Computed values

## AlCu<sub>2</sub>Ta [Fm-3m]
vdW-DF3-opt2 results
Voigt-Reuss-Hill Poisson ratio ν<sub>VRH</sub>: 0.383
polycrystalline longitudinal sound velocity: 4.772 km/s
transverse elastic wave velocity in the polycrystal: 2.076 km/s
θ<sub>D</sub>^el: 290.5 K